gaseous MoF(OH), name: fluoro(hydroxo)molybdenum by CCSD(T)//ωB97X-D3(BJ) (remark: not checked against measurements; a ground state's spin is unsure) → adiabatic electron affinity 1.00 eV, anion vertical detachment energy 1.58 eV
H-terminated Si(100)-(2×1), one H per surface dimer atom, reaction Si-H* + MoCl5 → Si-Cl* + MoHCl4 at a full inhibitor layer of butylphosphonic acid (bound by BuPO3H2 + H* → PC4H10O3* + H2; 5.1 per nm²), less one molecule per cell,, A = 1.18 nm² per cell by HSE06-D3(BJ)//r2SCAN+rVV10 (remark: not checked against measurements) → reaction energy (from the separated reactants to the adsorbed products) -0.68 eV, reaction energy (from the separated reactants to the separated products) 0.37 eV
clean Re(0001) surface, recoil ejection of Re from the surface, E_recoil = 11.34 eV, directed along the outward normal, on the topmost Re (9 Re–Re bonds to the slab), A_cell = 0.79 nm², T = 0 K, single run by r2SCAN molecular dynamics → gain in potential energy (at 167.72 fs) 9.85 eV, gain in potential energy (at 215.72 fs) 10.05 eV, gain in potential energy (at 275.72 fs) 10.42 eV
β-Si3N4(0001) with 6.0 NH2 and 6.0 NH per nm², reaction N-SiH2Cl* + NH2 → N-SiHCl* + NH3 (hydrogen abstraction by a radical; following N-H* + SiH2Cl2 → N-SiH2Cl* + HCl; the grafted Si is bonded to one NH of the surface), 1.50 nm² cell by HSE06-D3(BJ)//r2SCAN+rVV10 with a ωB97M-V cluster correction (remark: not checked against measurements) → reaction energy (from the separated reactants to the separated products) -0.78 eV, reaction energy (from the separated reactants to the adsorbed products, before desorption) -0.99 eV, desorption energy of the gaseous product 0.21 eV
alpha-quartz silicon dioxide (P3221), silicon–oxygen divacancy, total magnetization (μB): 1 for q = -1, 0 for q = -2 by DFT-r2SCAN (remark: it has rearranged away from the named sites; from an extrapolated curve; such barriers missed their lab check, and real ones can be far lower) → classical capture barrier from the configuration-coordinate curves (hole capture at charge -2) 1.81 eV
monoclinic ZrO2 (P21/c), C on O's site, charge +1, spin 1/2, on the O site with 3 Zr at a mean 2.09 Å, about C1 symmetry, nucleus: O with 3 Zr at 2.05 to 2.13 Å, 2.72 Å from the atom with the most spin by r2SCAN on HSE06 geometries (remark: this charge is never the stable one) → quadrupole coupling eQVzz/h of ¹⁷O 0.57 MHz, net spin on the atom (in its Voronoi cell) 0.042 electrons
low-density amorphous InGaZnO4 (4.75 g/cm³), O atom (neighbours Ga at 1.82 Å (which has 4 O), In at 2.10 Å (4 O), In at 2.23 Å (5 O); 3.16 Å from the defect) at an O vacancy (charge +2; the missing O was bonded to 1 In and 2 Zn; nearest metals In at 2.3 Å, Zn at 2.5 Å, Zn at 2.8 Å, Ga at 3.2 Å and Ga at 3.4 Å), 1 eV broadening, energies calibrated against the measured ZnO peak by LAK with a full core hole on r2SCAN geometries (remark: not checked against measurements; a learned potential made the glass) → peak cross-section of the O K-edge absorption (1st of 6 peaks) 0.30 Mb, peak cross-section of the O K-edge absorption (2nd of 6 peaks) 0.70 Mb, peak cross-section of the O K-edge absorption (3rd of 6 peaks) 0.77 Mb, peak cross-section of the O K-edge absorption (4th of 6 peaks) 0.81 Mb, peak cross-section of the O K-edge absorption (5th of 6 peaks) 0.50 Mb, peak cross-section of the O K-edge absorption (6th of 6 peaks) 0.43 Mb
the reaction RuH2(PF3)2* → RuH(PF3)2* + H* on Al-terminated RuAl(100) by rev-vdW-DF2 (remark: this method missed its lab check) → activation barrier from the adsorbed reactant 1.31 eV